{"compound": "Na3SbS3 (trisodium thioantimonite)", "space_group": "#198", "system": "(100) face", "method": "r2SCAN+rVV10", "ionization potential (IP) [eV]": 5.03}
{"compound": "(0001)-oriented Zr8C3O2 surface", "space_group": "#166", "method": "r2SCAN", "E_surf [J/m^2]": 1.74}
{"compound": "Pr2Nd3Se6", "space_group": "#12", "method": "r2SCAN, for the best-conducting or the mean polarisation", "energy of the lowest-lying plasmon mode for the most conducting or the mean polarization [eV]": 1.88}
{"compound": "Zr6NiSb2", "space_group": "P-62m", "method": "the Boltzmann equation for a metal (r2SCAN, scaled by Ziman's formula, with PBEsol's spin-orbit correction)", "phonon-limited resistivity at 77 K from the Ziman formula (r2SCAN, including any spin-orbit correction) [μΩ-cm]": 9.20}
{"compound": "LiZnSb (lithium zinc antimonide)", "space_group": "#186", "method": "HSE06+D3", "calculated E_g [eV]": 0.86}
{"compound": "(101)-oriented SrRh2B2 surface", "space_group": "#70", "method": "r2SCAN", "E_surf [J/m^2]": 1.43}
{"compound": "Cd2SnSiAs4", "space_group": "I-4", "method": "r2SCAN+rVV10", "volume per atom [Å3/atom]": 25.7}
{"compound": "YScAl", "space_group": "#63", "system": "gap: HSE06", "method": "an index that was given by hand", "remark": "with an index that was given by hand", "two-pitch best-focus delta of the mask [nm]": 20.0, "thickness giving an optical density (OD) of 3 at a wavelength of 193 nm [nm]": 77, "image contrast of the mask's dense lines [%]": 94.9, "film refractive index at 193 nm": 0.52, "k_film(193 nm)": 1.54}
{"compound": "Cd4BeS5", "space_group": "#82", "method": "r2SCAN+rVV10", "κ_L along a at room temperature (BTE, r2SCAN) [W/mK]": 5.88, "r2SCAN lattice thermal conductivity κ_L in the b direction at room temperature from the phonon Boltzmann equation [W/mK]": 5.88, "lattice contribution to the c-axis thermal conductivity at room temperature from Boltzmann transport theory at the r2SCAN level [W/mK]": 4.63, "Λ at κ_cum/κ_L = 0.5 (r2SCAN phonon BTE, 300 K) [nm]": 185.0, "isotopically pure average lattice thermal conductivity at room temperature (r2SCAN, BTE) [W/mK]": 5.56, "four-phonon scattering fraction for heat-carrying modes at room temperature from the Boltzmann transport equation with r2SCAN [%]": 13.9}
{"compound": "ordered Mg0.5Hg0.5Te", "space_group": "#122", "method": "HSEsol", "calculated E_g [eV]": 1.58}
{"compound": "InGa3As4", "space_group": "P-43m", "method": "r2SCAN+rVV10", "volume per atom [Å3/atom]": 23.9}
{"compound": "EuB2S4", "space_group": "#14", "method": "r2SCAN", "remark": "without scattering by spins", "κ_L along a at room temperature (BTE, r2SCAN) [W/mK]": 1.82, "r2SCAN lattice thermal conductivity κ_L in the b direction at room temperature from the phonon Boltzmann equation [W/mK]": 2.06, "lattice contribution to the c-axis thermal conductivity at room temperature from Boltzmann transport theory at the r2SCAN level [W/mK]": 2.88, "isotopically pure average lattice thermal conductivity at room temperature (r2SCAN, BTE) [W/mK]": 2.19, "κ_L along the highest-κ direction at room temperature (r2SCAN, BTE) [W/mK]": 2.92}
{"compound": "LiZrS2", "space_group": "#166", "method": "r2SCAN+rVV10", "volume per atom [Å3/atom]": 17.4}
{"compound": "CaIrB", "space_group": "#62", "method": "r2SCAN", "magnetization M [Bohr magnetons per atom]": 0.00}
{"compound": "Mg2Ge2As3P", "space_group": "#5", "system": "gap: own, wavelength: 800, thickness: 500", "method": "r2SCAN", "calculated absorption onset relative to the band gap [eV]": 0.19, "calculated Kane parameter E_p for the transition across the lowest direct bandgap [eV]": 4.06, "index of refraction at 800 nm": 3.22, "birefringence Δn at 800 nm": 0.100}
{"compound": "monoclinic lanthanum orthotantalate", "space_group": "#14", "method": "HSE06, of the electrons alone, at long wavelengths", "birefringence δ": 0.045, "refraction index": 2.092}
{"compound": "1T-hafnium(IV) sulfide", "space_group": "#164", "method": "r2SCAN+D4", "heat of formation [eV per atom]": -1.81}
{"compound": "ScSnO2", "space_group": "#166", "method": "PBEsol", "lowest principal resistivity ρ_min at room temperature (phonon scattering only) [μΩ-cm]": 7.83, "ratio of the largest to the smallest principal resistivity": 38.17, "phonon-limited electrical resistivity at 77 K from the Ziman formula [μΩ-cm]": 2.22, "phonon-limited (1/ρ)(dρ/dT) at room temperature [% per K]": 0.359, "τ_Drude(300 K) [fs]": 12.7, "ħω_p (PBEsol) [eV]": 5.76}
{"compound": "Sr2Pb3O8", "space_group": "C2/m", "method": "Boltzmann equation in r2SCAN", "wave-like tunneling fraction of the lattice thermal conductivity at room temperature from the Boltzmann transport equation with r2SCAN [%]": 3.92, "anisotropy factor κ_lat(max)/κ_lat(min) at room temperature from the BTE with the r2SCAN meta-GGA": 1.37, "minimum over directions of the lattice thermal conductivity κ_l at room temperature from r2SCAN Boltzmann transport [W/mK]": 4.88, "mean relative phonon linewidth at room temperature (BTE, r2SCAN) [%]": 2.04, "average lattice thermal conductivity at room temperature (r2SCAN) [W/mK]": 5.79}
{"compound": "CaAu2O4", "space_group": "I41/a", "method": "QSGW", "calculated E_g [eV]": 4.32}
{"compound": "TbZnSbO", "space_group": "#129", "method": "r2SCAN", "mass density [g/cm^3]": 7.68, "formation energy with respect to competing phases [meV/atom]": 9}
{"compound": "LaThN2", "space_group": "#166", "method": "r2SCAN", "minimum principal-axis plasma energy ħω_p,min [eV]": 4.85, "ω_p,mid/ω_p,max (principal values)": 1, "integrated solar absorptance A_sol of an optically flat surface [%]": 47, "T_vis (daylight, 10 nm thick film) [%]": 91, "quasi-static Q_LSPR (−ε_1/ε_2) at 633 nm": 0.02, "optical reflectivity at a wavelength of 633 nm [%]": 18}
{"compound": "(103)-oriented NbMo3 surface", "space_group": "#71", "method": "r2SCAN", "E_surf [J/m^2]": 3.16}
{"compound": "K2Mo3O10 (dipotassium trimolybdate)", "space_group": "#15", "method": "DD-RSH-CAM with spin-orbit coupling", "calculated E_g [eV]": 6.90}